Calculated properties

monoclinic Ga3PAs2 [No. 15] by HSE06 (remark: doubtful: it includes the strain energy of another functional's geometry) => energy relative to the C2/m order with 56% unlike pairs -1.448 meV/atom